Calculations on an ultrathin sheet of Po2Bi2S with r2SCAN+D4 yield an electron affinity of 4.2 eV.